According to r2SCAN meta-GGA, the (001) surface of tetragonal O6Ta2Ti (space group P42/mnm, no. 136) (4.4 Å thick) has an average nearest-neighbour interatomic distance of 1.903 Å, a slab thickness d between the centres of the outermost atoms of 2.829 Å and a shortest interatomic distance d_min of 1.874 Å.

At the r2SCAN+SOC level, the neutral V(Sb) defect in trigonal IrSb2Sc6 (space group P31m, no. 157) (27 atoms per supercell) shows a near-Fermi-level density of states (DOS, window half-width ≈ 0.4 eV) of 1.032 states/eV per atom.

At the HSE06 hybrid DFT level, the (111) surface of Rh3Ni (space group Pm-3m) (4.3 Å film) (remark: doubtful: it includes the strain energy of another functional's geometry) shows a surface energy per unit area of 1.79 J/m².

According to HSE06 hybrid DFT, the (100) surface of BaCuCoF6 (space group C2) (5.6 Å film) has a maximum spin magnetic moment on a single atom of 2.741 μB.

According to PBEsol+SOC, the (100) surface of CeTeCl (space group P4/nmm) (6.6 Å film) has a surface energy per unit area of 0.48 J/m².

At the DFT (PBEsol) level, tetragonal Br2Ca3ClP (space group P4/mmm, no. 123) shows a C44 of 18.80 GPa, a Voigt-Reuss-Hill Poisson ratio ν_VRH of 0.233, a vL (polycrystal) of 5.031 km s⁻¹, a polycrystalline transverse sound velocity of 2.967 km s⁻¹ and a θD^el of 325.7 K.

At the DFT (PBEsol) level, rhombohedral Al3GaMg2O8 (space group R-3m, no. 166) shows a cell volume per atom of 9.7 Å³ per atom.

At the r2SCAN meta-GGA level, the Hg(Cu) defect in tetragonal Cs5CuO2Te (space group P4/mmm, no. 123) (substitution level 1/4) shows a length of lattice vector a of 6.000 Å, a unit-cell parameter c of 9.648 Å, an average of the 2 shortest interatomic distances from the doping site of 1.971 Å and an atomic volume change ΔΩ/Ω0 of 2.089 %.